hexagonal B2Hf (P6/mmm), Pt_i center
functional: optB86b-vdW on r2SCAN geometries
remark: not checked against measurements; may not be converged with the cell's size; it pushes an atom of B off its site
solution energy (against bulk Pt): 8.07 eV

otherwise clean GaSb(110) surface, reaction Ga(C2H5)2* → GaC2H5* + H* + C2H4(g) (β-hydride elimination; the group's β H atom goes to a surface Ga atom that is three or more bonds from its site) at two bonded surface atoms (Ga-H and Sb-Ga(C2H5)2), periodic surface cell, 1.58 nm²
functional: r2SCAN+rVV10
zero-point correction to the activation barrier: -0.17 eV
zero-point correction to the reaction energy (to the separated products): -0.21 eV

rutile O2Sn, Zn_Sn center, charge +2, spin 2, about C2v symmetry, nucleus: Sn with 6 O at 2.06 to 2.10 Å, 4.24 Å from the atom with the most spin, mean of 4 alike
functional: r2SCAN on HSE06 geometries
remark: a lower, rearranged state exists; the isotropic part lacks core polarization
isotropic ¹¹⁹Sn hyperfine coupling a: 10.8 MHz
axial ¹¹⁹Sn hyperfine coupling b (A∥ = a + 2b): -0.27 MHz

α-quartz O2Si (P3221), Ge_Si-K_i pair, charge 0, spin 1/2, about C1 symmetry, nucleus: O with 1 Si at 1.60 Å, 1 Ge at 1.83 Å and 1 K at 2.88 Å, 1.83 Å from the atom with the most spin
functional: PBEsol on HSE06 geometries
remark: this charge is never the stable one
isotropic ¹⁷O hyperfine coupling a: -23.7 MHz
axial ¹⁷O hyperfine coupling b (A∥ = a + 2b): -4.36 MHz
quadrupole coupling eQVzz/h of ¹⁷O: -5.49 MHz
net spin on the atom (in its Voronoi cell): 0.027 electrons